When Pb₄S₃Te (R3m, No. 160) is calculated with r2SCAN+SOC (remark: doubtful: it relaxed to a cell whose proportions differ from the given one's by over 8%), the formation energy is -0.4 eV per atom.
When RbSbTe₂ (R3m, No. 160) is calculated with GGA-PBEsol, the formation energy is -0.5 eV per atom.
When CaAuAgGe₂ (I4̄m2, No. 119) is calculated with r2SCAN+rVV10, the formation energy is -0.4 eV per atom.
We ran revTPSS on CuSb₂ (Pnnm, No. 58) and found that its formation energy is 0.1 eV per atom.
When LaMo₂Si₂C (P4/mmm, No. 123) is calculated with HSE (remark: doubtful: it includes the strain energy of another functional's geometry), the formation energy is -0.5 eV per atom.
When BaAu2P2 (I4/mmm) is calculated with TM (remark: doubtful: it includes the strain energy of another functional's geometry), the formation energy is -0.4 eV per atom.
When Sn₂Pb₃S₃Se₂ (R3̄m, No. 166) is calculated with TM, the formation energy is -0.5 eV per atom.
We ran r2SCAN+rVV10 on Ag₂Ni₃In (R3̄m, No. 166) and found that its formation energy is 0.1 eV per atom.
We ran mBEEF on BaRhO₂ (Cmcm, No. 63) (remark: doubtful: it includes the strain energy of another functional's geometry) and found that its formation energy is -1.9 eV per atom.
When Sc₂ZnAl (P4/mmm, No. 123) is calculated with HSE, the formation energy is -0.5 eV per atom.
When Ta₂SiP (P4mm, No. 99) is calculated with HSE, the formation energy is -0.5 eV per atom.
We ran r²SCAN on In2Al2AsSb3 (P-4m2) and found that its formation energy is -0.3 eV per atom.